Calculated properties

When the aqueous GeH<sub>2</sub>(SiH<sub>3</sub>)-SiH<sub>3</sub> + HF reaction (Ge–Si cleavage, SiGe cluster model) (no further explicit waters, etchant at 1 mol/L, direct path with no adduct) is calculated with DLPNO-CCSD(T)/CBS//B3LYP-D4 plus ωB97M-V/SMD solvation (remark: this method missed its lab check; the change with temperature is unreliable; ωB97M-V's barriers for Ge and SiGe are far above those from measured etch rates), the log10 of the Eyring rate per bond in s⁻¹ (80 °C, 1 mol/L of etchant) is -19.0.
When Hg incorporated on the Sn sublattice (Hg<sub>Sn</sub>) in rutile stannic oxide (P4<sub>2</sub>/mnm) (total spin moment of 1 μB in the -1 charge state and 0 μB in the -2 charge state) is calculated with HSE, the mass-weighted displacement ΔQ between the charge states (-1/-2) is 1.63 amu^½ Å and the largest displacement of an atom between the charge states (-1/-2) is 0.12 Å.
When the reaction Zr(MeCp)2* → Zr(MeCp)* + (MeCp)* on Al-terminated D023-ZrAl3(110) is calculated with RPBE//rev-vdW-DF2 (remark: this method puts whole depositions too far uphill), the reaction energy (each species adsorbed separately) is -0.77 eV.
When He trapped at a vacancy of N in WN (Pm-3m) (He next to 5 N, including the vacancy's formation, He taken from He gas, removed N referred to the pure element) is calculated with RPBE on rescaled r2SCAN geometries (remark: not checked against measurements; a site further from the vacancy may bind it more), the solution energy (without zero-point energy) is 4.10 eV and the solution energy (with zero-point energy from r2SCAN) is 4.22 eV.
We ran HSE06 (relaxed in HSE06) on a-In<sub>2</sub>O<sub>3</sub>:O_i (site in which it sits as a peroxide ion with charge 0, the two O atoms having In neighbours at 2.21, 2.42 Å and at 2.25, 2.32, 2.56 Å respectively, Fermi level at E<sub>CBM</sub>, μ_O = ½E_tot(O<sub>2</sub>)) (remark: a learned potential made the glass; not checked against measurements, and a related check on crystals missed; one site in one model) and found that its formation energy (charge 0) is 0.90 eV, its formation energy (charge -1) is 0.21 eV and its formation energy (charge -2) is -0.82 eV.
When the ligand transfer O* + CF4 → O-CF3* + F*, which hands F to a top Mg atom (originally bonded to 5 O) on bare MgO(100) (1.41 nm² cell) is calculated with RPBE//r2SCAN+rVV10 (remark: not checked against measurements), the activation barrier (from the adsorbed state) is 2.58 eV, the transition-state energy (relative to the separated reactants) is 2.75 eV, the reverse barrier is 2.67 eV and the overall barrier (largest rise from any state to a later one) is 2.75 eV.
We ran r2SCAN with HSE06 band edges on Ba incorporated on the B sublattice (Ba<sub>B</sub>) in cubic boron nitride (optimal growth conditions for doping, Ba at -1.2 eV and B at -1.6 eV on a chemical-potential scale where the pure elements are 0) (remark: not converged with the cell's size; not checked against measurements) and found that its formation energy with Fermi level at valence band top (charge -1) is 21.96 eV and its formation energy with Fermi level in mid gap is 19.07 eV.
When Mo(HCl)(NH2)Cl4 adsorbed on Mo/N-terminated β-Mo2N(001) is calculated with optB88-vdW//rev-vdW-DF2 (remark: the same calculation in rev-vdW-DF2 missed its lab check; some starts fell apart, so it may be short-lived), the formation energy (against Mo(s), HCl(g), NH3(g) and H2(g)) is -5.76 eV.
We ran rev-vdW-DF2//r2SCAN+rVV10 on the etch step Br2(g) → Br (on a further H) + Br (on the site's own Ge and its neighbour Ge), with the surface's Ge-Ge (the named bond) and Ge-H parted, which frees HBr (the first reaction of Br2 near the Ge-Ge dimer bond of (*Ge)2(*GeH)GeBr) on H-Ge(100) surface (2×1, 1 H on each dimer atom) (cell area 1.28 nm²) (remark: not checked against measurements) and found that its adsorption energy before reaction (negative if bound) is -0.47 eV and its reaction energy (from the separated reactants to the product) is -1.31 eV.
When an O atom (in C12H9Co2O6; bonded to C, and to Si of the surface; O-C 1.23 Å, O-surface Si 1.74 Å) of reacted dicobalt hexacarbonyl tert-butylacetylene (split into C12H9Co2O6 (on N and Si) and H (on N)) on bare (0001) β-Si<sub>3</sub>N<sub>4</sub> (adsorbate coverage of 0.67 per nm²) is calculated with PBEsol ΔSCF on r2SCAN+rVV10 geometries (remark: its lab check passed, but had no case like this; the surface is metastable, as it has a lower form; other products may be lower), the core-level O 1s binding energy (from the vacuum level of the adsorbate-free surface, calibrated to one measured line) is 539.19 eV.
We ran ωB97M-V/SMD//B3LYP-D4 on the third transition structure along the Si–N scission pathway for the aqueous reaction of HF with silicon nitride modeled as a SiF<sub>3</sub>-N(SiH<sub>3</sub>)<sub>2</sub> cluster (6 further explicit waters, etchant at 1 mol/L, associative path; at this point: 2 H transfers) and found that its Si-N Wiberg bond order (bond to the leaving group) is 0.58, its intrinsic atomic orbital charge on the central Si is 1.93 e and its intrinsic atomic orbital charge on the leaving N is -1.29 e.
We ran ωB97X-D3(BJ) on the reactant complex of the gas-phase protolysis TiI4 + PH3 → Ti(PH2)I3 + HI (singlet) and found that its H-I distance (bond that the reaction forms) is 3.50 Å and its H-I Mayer bond order (bond that the reaction forms) is 0.00.